a-InGaZnO (In:Ga:Zn = 1:3:2), In atom (with a share of the trapped electrons; neighbours O at 2.06, 2.24 and 2.30 Å; nearest metal In at 2.91 Å; 1.34 Å from the defect) at an O vacancy (charge 0; the missing O was bonded to 2 In and 1 Ga; nearest metals In at 1.3 Å, In at 1.8 Å, Ga at 2.9 Å, Zn at 3.3 Å and Zn at 3.5 Å) | LAK on r2SCAN geometries (remark: such values missed their lab check, which had only other elements; a learned potential made the glass) | quadrupole coupling C_Q of ¹¹⁵In: -422 MHz | field-gradient asymmetry η: 0.29